Calculated properties

Formula; Symmetry; Method; Result
Au4I3Cl; Cmm2; rev-vdW-DF2; "ρ 8.13 g/cm³; energy relative to the most stable decomposition products 22 meV atom⁻¹"
TlBiO2; C2/c; r2SCAN+rVV10; "ρ 9.05 g/cm³; energy relative to the most stable decomposition products 17 meV atom⁻¹; cohesive energy E_c 3.73 eV/atom"